First-principles data

| Crystal | Functional | Remark | Enthalpy change of the reaction at 298 K [kJ/mol] |
|---|---|---|---|
| gas-phase reaction GaMe2Et → GaHMe2 + C2H4 | ωB97M(2)//PBE0-D3(BJ) | not checked against measurements | 112.8 |